Computed values

| crystal | system | functional | selectivity |
|---|---|---|---|
| AlPO4 with the CAN topology at 293 K and 3.4 bar | N2 containing 10% CF4 | VASP (PBE-D3) | 6.15 |
| SiO2 with the CAN topology at 480 K and 3 bar | N2 containing 10% SF6 | Our DFT code (rVV10) | 886 |
| GeO2 with the LAU topology at 220 K and 1 bar | 10% Kr/Ar feed | VASP (PBE-TS) | 14.2 |
| LAU-type GaPO4 at 380 K and 3 bar | 5% Cl2 in N2 | VASP (PBE-TS) | 258 |